We ran rev-vdW-DF2 on the reaction Mo(CH2CHCH2)4* → Mo(CH2CHCH2)3(CH2CHCH)* + H* on Mo(110) precovered with 2.9 CH2CHCH2 per nm² (1.75 nm² cell) (remark: the layer rearranges into a higher form than its reference, and a lower one may exist; the search may have missed a lower arrangement of the layer; a lower path may have been missed) and found that its stretched C-H bond length in the TS geometry (bond breaking) is 1.53 Å, its rigid-slab imaginary frequency at the first-order saddle point, given as a positive number is 1143 1/cm, its net Bader charge of the adsorbate at the transition state is -1.28 e and its ZPVE correction to the forward barrier height is -0.16 eV. When *CHC(O)CHCO + *O → *CC(O)CHCO + *OH on Rh(100) is calculated with rev-vdW-DF2, the stretched C-H bond length in the TS geometry (bond breaking) is 1.36 Å, the transition-state H–O distance for the bond being formed is 1.30 Å, the rigid-slab imaginary frequency at the first-order saddle point, given as a positive number is 1573 1/cm, the net Bader charge of the adsorbate at the transition state is -1.59 e and the ZPVE correction to the forward barrier height is -0.11 eV. When *CH3CH + *O → *CH3C + *OH on Ir(100) is calculated with rev-vdW-DF2, the stretched C-H bond length in the TS geometry (bond breaking) is 1.31 Å, the transition-state H–O distance for the bond being formed is 1.29 Å, the rigid-slab imaginary frequency at the first-order saddle point, given as a positive number is 1335 1/cm, the net Bader charge of the adsorbate at the transition state is -0.74 e and the ZPVE correction to the forward barrier height is -0.13 eV. We ran rev-vdW-DF2 on CH2CCHCC_ads → CHCCHCC_ads + H_ads on aluminum-terminated NiAl(100) and found that its stretched C-H bond length in the TS geometry (bond breaking) is 1.70 Å, its rigid-slab imaginary frequency at the first-order saddle point, given as a positive number is 835 1/cm, its net Bader charge of the adsorbate at the transition state is -3.53 e and its ZPVE correction to the forward barrier height is -0.16 eV.